Q: What does N12 give for a neutral Sb vacancy in YZnSbO (P4/nmm) (32-atom cell)?
A: The calculated E_LUMO − E_HOMO is 0.000 eV.

Task: estimate the DFT (LDA) result for a neutral missing antimony atom in Ga₆PAs₃Sb₂ (C222, #21) (periodic cell with 24 atoms).
Answer: calculated E_LUMO − E_HOMO 0.000 eV

Task: estimate the LDA (VWN) result for pyrite-type PbO₂.
Answer: calculated E_LUMO − E_HOMO 0.000 eV

Task: estimate the rev-vdW-DF2 result for iodine on the tellurium site in Bi₂O₂Te (I4/mmm, #139) (1 in every 5 substituted).
Answer: calculated E_LUMO − E_HOMO 0.000 eV

Q: What does DFT-PBEsol give for Sn₃Al₂Ba₃ (P2₁/m, #11)?
A: The calculated E_LUMO − E_HOMO is 0.000 eV.

Q: What does DFT-r2SCAN give for arsenic on the oxygen site (next to 1 Te) in gamma-TeO₂ (1 in every 16 substituted)?
A: The calculated E_LUMO − E_HOMO is 0.866 eV.

Task: estimate the r2SCAN+SOC result for Cu substituting for Pd (site 2 of 5) in PtPd12Sn3 (P4/mmm) (1 in 24).
Answer: calculated E_LUMO − E_HOMO 0.000 eV

Q: What does DFT-PBEsol give for Hg substituting for In in LaPd6In (P4/mmm) (1 in 4)?
A: The calculated E_LUMO − E_HOMO is 0.000 eV.